Calculations on the reaction Mo(CO)6 → Mo(CO)5* + CO at a full inhibitor layer of pyridine (bound by pyridine → pyridine*; 0.9 per nm²) on a-Al2O3 slab with 7.2 surface OH per nm² (10 Pa gas pressure, 1.11 nm² cell) with transition-state theory on HSE06-D3(BJ)//r2SCAN+rVV10 (remark: not checked against measurements; one patch of a glass that a learned potential made; the slab has a lower form; with estimated vibrations) yield a log10 of the net rate per site in s⁻¹ at 150 °C, ignoring competing reactions of -3.1, a log10 of the net rate per site in s⁻¹ at 250 °C, ignoring competing reactions of -2.6 and a log10 of the net rate per site in s⁻¹ at 350 °C, ignoring competing reactions of -2.2.
With LAK on r2SCAN geometries, we obtain for an In atom (bonded to 6 O; 3.19 Å from the defect) at interstitial H (charge +1; as a hydroxyl; nearest metals Zn at 2.7 Å, In at 2.7 Å, In at 2.9 Å, Zn at 3.0 Å and In at 3.2 Å) in amorphous oxide of In and Zn in the atomic ratio 2:1 (remark: such values missed their lab check, which had only other elements; a learned potential made the glass) a ¹¹⁵In quadrupole coupling C_Q (eQV_zz/h) of -162 MHz.
With r²SCAN, we obtain for a Fe dopant on a La site in hexagonal La2O3 (most stable geometry for each charge state) (remark: not checked against measurements) a relaxation volume ΔV_rel of the +2 charge state, Fermi energy at the valence band edge of -1.7 Å³ and a relaxation volume ΔV_rel of the +2 charge state, Fermi energy at the conduction band edge of -1.1 Å³.
Calculations on the reaction NiCp2 → Ni(C5H5)* + C5H5* (NiCp2 = bis(cyclopentadienyl)nickel) on clean Ru(0001) (1.01 nm² supercell) with r2SCAN+rVV10 (remark: this method missed its lab check on barriers; a higher saddle may lie on the way; crowded by its periodic images; the adsorbed molecule has a nearly broken bond) yield an E_TS − E_IS, with the adsorbed state as initial state (IS) of 0.43 eV.
With r2SCAN on r2SCAN+rVV10 geometries, we obtain for a surface Si atom (bonded to 2 Si, and to P of the adsorbate; 0.4 Å below the adsorbate-free surface's top heavy atom) beside reacted PCl3 (split into P (on Si) and 3 × Cl (on Si)) on unpassivated silicon (100) in the p(2×2) tilted-dimer structure (adsorbate coverage of 0.85 per nm²) (remark: other products may be lower) a ground-state q_Bader(Si) of 0.57 e and a net Bader charge of the core-ionized silicon atom, core-hole charge included of -0.83 e.
With r2SCAN ΔSCF on r2SCAN+rVV10 geometries, we obtain for a C atom (bonded to H and 2 O) of intact adsorbed HCOOH on unpassivated germanium (100) in the p(2×2) tilted-dimer structure (adsorbate coverage of 0.78 per nm²) (remark: not checked against measurements) an initial-state part of the C 1s shift (relative to C bonded to H and 2 O in gaseous HCOOH) of 1.55 eV.
With rev-vdW-DF2, we obtain for CoH(PF3)4 adsorbed on Co/Si-terminated CoSi(100) (remark: this method missed its lab check on binding energies) an adsorption free energy in the harmonic approximation at 200 °C and 10 Pa of 0.62 eV, an adsorption free energy in the harmonic approximation at 300 °C and 10 Pa of 0.89 eV and an adsorption free energy in the harmonic approximation at 400 °C and 10 Pa of 1.17 eV.
Calculations on ZrO2 (polar orthorhombic, No. 29) doped with La on 3.12% of cation sites and F on 1.56% of anion sites (cell and ions relaxed to zero stress, single Zr31LaO63F SQS cell) with GGA-PBEsol (remark: not checked against measurements) yield an average high-frequency dielectric constant ε_∞ of 5.47.
With rev-vdW-DF2, we obtain for the CH3O adlayer on the Si-terminated RhSi(011) surface (MnP-type structure, axes b < a < c) (surface cell area 1.58 nm²) (remark: the surface itself rearranges) a Φ at 6.3 adsorbates per nm² of 4.08 eV, a mean atoms-in-molecules (Bader) net charge per adsorbate at 6.3 per square nanometre of -0.79 e, a Φ at 7.6 adsorbates per nm² of 3.70 eV, a mean atoms-in-molecules (Bader) net charge per adsorbate at 7.6 per square nanometre of -0.79 e, a Φ at 8.8 adsorbates per nm² of 3.51 eV and a mean atoms-in-molecules (Bader) net charge per adsorbate at 8.8 per square nanometre of -0.79 e.
Calculations on tetragonal (P42/nmc) Hf0.5Zr0.5O2 with S on 6.25% of the anion sites (stress-free, one quasi-random Hf16Zr16O60S4 cell) with r2SCAN+rVV10 (remark: the tetragonal cell is distorted, and is tetragonal only on average) yield a volume per cation site of 35.18 Å³.
With r2SCAN+rVV10, we obtain for an inhibitor layer of isopropanol (bound by iPrOH + OH* → C3H7O* + H2O) on a-HfO2 slab with 6.7 surface OH per nm² (1.19 nm² slab cell, inhibitor loading 0.8 molecules/nm²) (remark: one patch of a glass that a learned potential made) a mean oxygen-hafnium bond length to the surface of 2.16 angstrom, a mean Bader charge of the largest adsorbed fragment of a molecule of -0.69 e and a difference in cell dipole moment, inhibited minus uninhibited surface (positive if its positive end points outward) of 0.12 e Å.
With r2SCAN on r2SCAN+rVV10 geometries, we obtain for one Ne atom in hydrogenated amorphous silicon nitride (SiN:H) with 20% H (modelled as Si44N62H26) (at one cell's lowest site, centred 2.94 Å from the nearest atom of the undisturbed glass, closest contact Ne to H 2.94 Å) (remark: not checked against measurements; the glass is a bond-switching model) a solution energy E_sol (gas-phase reference, negative = bound) of -0.05 eV.
Calculations on SiH4 on α-cristobalite SiO2(101) with 4.9 OCH3/nm² (adsorbed without dissociation, 0.61/nm²) with r2SCAN+rVV10 yield a surface deformation energy of 0.09 eV, an adsorbate strain energy (distortion/interaction analysis) of 0.01 eV, an interaction term of the adsorption energy, with adsorbate and surface in their deformed geometries of -0.35 eV, a nonlocal correlation contribution to the adsorption energy (dispersion) of -0.20 eV, a change in zero-point energy upon adsorption of 0.05 eV and a highest harmonic wavenumber of the adsorbate of 2275 1/cm.
With r²SCAN, we obtain for B-doped wurtzite AlN with B on 25% of cation sites, filling adjacent (0001) planes one after another (no applied stress, Al36B12N48 supercell, polarity inversion in 48 f.u. via the lowest-energy unconstrained route found) (remark: not checked against measurements) a polarization switching barrier of 57.3 meV per formula unit.
Calculations on CH2CH(CH2)O* on Ir(211) with r2SCAN+rVV10//rev-vdW-DF2 (remark: the same calculation in rev-vdW-DF2 missed its lab check) yield a formation energy taking CH4(g), H2O(g) and H2(g) as reference states of 2.21 eV.
With transition-state theory on HSE06-D3(BJ)//r2SCAN+rVV10, we obtain for tetrakis(dimethylamido)hafnium adsorbed on a full inhibitor layer of 2,2,6,6-tetramethyl-3,5-heptanedione (enol) (bound by Hthd + NH2* → C11H19O2* + NH3; 1.7 per nm²) on amorphous Si3N4 with surface densities of 4.3 NH2 and 4.3 NH per nm² (1.16 nm² supercell) (remark: not checked against measurements; one patch of a glass that a learned potential made; the slab has a lower form; with estimated vibrations) a log10(k_des/s⁻¹) for molecular desorption at 150 °C of 12.2.
With HSE06-D3(BJ)//r2SCAN+rVV10 with a CCSD(T) cluster correction, we obtain for the reaction GeH3* + H* → GeH2* + H2(g) (elimination from an adsorbed fragment; the group's H leaves with the other site's H) at two bonded surface atoms (Ge-GeH3 and Ge-H) on Si(110) surface with all other surface sites capped by H (1.25 nm² surface cell) (remark: not checked against measurements; may be too high, as the path was followed without spin; the path's product lies well above the lowest) a reverse activation energy from the adsorbed products of 0.29 eV.
With r2SCAN+rVV10, we obtain for the reaction MoCl5 → MoCl4* + Cl* at a full inhibitor layer of butylphosphonic acid (bound by BuPO3H2 + OH* → PC4H10O3* + H2O; 1.4 per nm²), less one molecule per cell, on amorphous WO3 slab with a surface OH density of 4.1 per nm², modeling the native oxide on tungsten (1.46 nm² supercell) (remark: not checked against measurements; an unconfirmed saddle; one patch of a glass that a learned potential made) an E_TS − E(separated reactants) of -1.01 eV, an E_TS − E_IS, with the adsorbed state as initial state (IS) of 0.01 eV and a shift of the transition-state energy by the inhibitor, inhibited less uninhibited surface, each at its best site of -0.27 eV.
With HSE06 on r2SCAN geometries, we obtain for a Zn atom (bonded to 4 O; 3.66 Å from the defect) at an O vacancy (charge 0; the missing O was bonded to 2 In, 1 Ga and 1 Zn; nearest metals In at 1.8 Å, In at 1.9 Å, Ga at 2.2 Å, Zn at 2.5 Å and Ga at 3.6 Å) in amorphous In-Ga-Zn-O (In:Ga:Zn = 1:3:2) (remark: such values missed their lab check; a learned potential made the glass) a ⁶⁷Zn quadrupolar coupling constant C_Q of 23.1 MHz.
Calculations on gaseous Sc(OH) (name: hydroxoscandium) with ωB97M-V//ωB97X-D3(BJ) (remark: spin-contaminated) yield an E(anion//anion) − E(anion//neutral) of -0.12 eV.
Calculations on the reaction Sr-O + H2O → Sr-OH + H-O of one molecule with one Sr-O bond in amorphous phase of SrTiO3 (at a representative 2.59 Å Sr–O bond, with the attacked Sr coordinated by 7 O, and the leaving O by 1 Ti and 3 Sr at 89°, 97° and 110° to that bond) with r2SCAN+rVV10 (remark: barely checked against measurements; a learned potential made the glass; other bonds change too; probably about 0.2 eV too low, to judge by coupled cluster on molecules; the search is unsure in glasses with a metal; the attacked bond doesn't fully break) yield an energy of the transition state with respect to the separated reactants (free molecule and glass) of 0.12 eV and a transition-state energy above the molecule's lowest state beside the bond of 0.25 eV.
Calculations on a Zn atom (bonded to 4 O; 3.42 Å from the defect) at an O vacancy (charge 0; the missing O was bonded to 2 In and 1 Ga; nearest metals In at 1.7 Å, Ga at 1.7 Å, In at 1.8 Å, Zn at 3.4 Å and In at 3.8 Å) in low-density non-crystalline InGaZnO4 (mass density 4.75 g/cm³) with r²SCAN (remark: such values missed their lab check; a learned potential made the glass) yield a ⁶⁷Zn quadrupolar coupling constant C_Q of -26.8 MHz and an asymmetry parameter of the nuclear quadrupole interaction of 0.41.
With one-shot HSE06 on r2SCAN+rVV10 orbitals and geometries, we obtain for a free-standing β-Ga2O3 (001) slab (C2/m phase) with 6 cation layers (indexed using lattice parameters 12.2, 3.0 and 5.8 Å, 2×1 simulation cell, 1 NH3 per 37 Å² added to each of the two surfaces) (remark: not checked against measurements; sensitive to the arrangement of H) an ionisation potential shift relative to the clean slab (measured from the bulk valence band maximum, averaged over the two faces) of -2.97 eV.
With r2SCAN+rVV10, we obtain for one Xe atom in phosphosilicate glass (PSG) with P:Si = 1:8 (Si32P4O74 model) (one amorphous cell, at its Si9P1O10 ring bottleneck, nearest atom 2.3 Å from the center in the gas-free matrix, minimum penetrant–matrix distance Xe–O 2.79 Å) (remark: not checked against measurements; the glass is a bond-switching model) a percolation barrier for permeation through the glass, measured from the free gas of 2.33 eV, an energy barrier for diffusion along the easiest path through the glass (highest point minus lowest-energy site) of 2.63 eV and a ZPE correction to the activation energy of permeation of 0.02 eV.
With transition-state theory on rev-vdW-DF2//r2SCAN+rVV10, we obtain for the reaction HfCp2Cl2 → Hf(C5H5)2Cl* + Cl* (HfCp2Cl2 = dichlorobis(cyclopentadienyl)hafnium) on clean (001) surface of C54-type TiSi2 (10 Pa gas pressure, 1.57 nm² cell) (remark: this method missed its lab check on sticking probabilities; the adsorbed molecule has a nearly broken bond; the slab has a lower form; with estimated vibrations) a log10 of the rate constant from the adsorbed state in s⁻¹ at 250 °C of 7.3.
Calculations on the gas-phase dissociation Si(NMe2)(OEt) → Si(NMe2) + OEt with CCSD(T)//ωB97X-D3(BJ) (remark: not checked against measurements; a structure keeps a stray imaginary mode) yield a BDE(0 K) of 4.62 eV.
With optB88-vdW//rev-vdW-DF2, we obtain for the loss of one H atom from adsorbed CH3CH2CH2 to the Al/Ni-terminated NiAl(110) surface, leaving CH3CHCH2* and H* (remark: not checked against measurements) a reaction energy with each species adsorbed separately of 0.13 eV.
With r²SCAN, we obtain for an O atom (bonded to 2 In and 1 Ga; 2.99 Å from the defect) at an O vacancy (charge +2; the missing O was bonded to 1 In, 1 Ga and 2 Zn; nearest metals Zn at 1.9 Å, In at 2.4 Å, Zn at 2.8 Å, Ga at 2.8 Å and Ga at 3.6 Å) in amorphous In-Ga-Zn-O (In:Ga:Zn = 2:1:1) (remark: such values missed their lab check; a learned potential made the glass; includes a lasting rearrangement of the glass) a ¹⁷O quadrupolar coupling constant C_Q of 4.39 MHz and an asymmetry parameter of the nuclear quadrupole interaction of 0.25.
Calculations on the gas-phase reaction W(NtBu)2(NMe2)2 + SiH4 → W(NtBu)2H(NMe2) + SiH3(NMe2) with ωB97M-V//PBE0-D3(BJ) (remark: not checked against measurements) yield a reaction enthalpy at 298 K of 14.9 kJ mol⁻¹, a ΔG_rxn at 298 K and 1 bar of 5 kJ mol⁻¹, a ΔG_rxn at 500 K and 1 bar of -4 kJ mol⁻¹ and a ΔG_rxn at 700 K and 1 bar of -13 kJ mol⁻¹.
With B3LYP-D4/C-PCM, we obtain for the first transition state for cleavage of the Si-N bond in the silicon nitride cluster model SiF3-NHSiH3 by aqueous NH2O⁻ (3 further explicit waters, etchant at 1 mol/L, associative path; at this point: Si-N forms and H transfer) a d(Si–N) for the bond to the leaving group of 1.647 angstrom, a magnitude of the imaginary frequency ν‡ of 123 1/cm, a r(Si–N, forming) of 2.461 angstrom and an angle between the forming bond and the leaving-group bond of 81 degrees.
With r²SCAN, we obtain for an O atom (bonded to 1 In and 3 Ga; 2.91 Å from the defect) at interstitial H (charge -1; as a hydroxyl; nearest metals Ga at 2.6 Å, In at 2.6 Å, In at 2.6 Å, In at 2.7 Å and In at 3.2 Å) in amorphous oxide of In and Ga in the atomic ratio 1:1 (remark: such values missed their lab check; a learned potential made the glass; it may ionize in a larger cell; metals trap two of the electrons, and in HSE06 such forms are almost never as stable as charge +1) a ¹⁷O quadrupolar coupling constant C_Q of 2.65 MHz and an asymmetry parameter of the nuclear quadrupole interaction of 0.81.
With HSE06-D3(BJ) on r2SCAN+rVV10 geometries, we obtain for 1L-WS2 on polar 1L-CuBiP2S6 (commensurate 2×2 on 1×1 cell with the polar layer strained, on reversal of that layer's dipole to point toward WS2 instead of away) (remark: not checked against measurements) a variation of the out-of-plane electrostatic potential step Δφ (upper vacuum minus lower vacuum) of 0.565 V.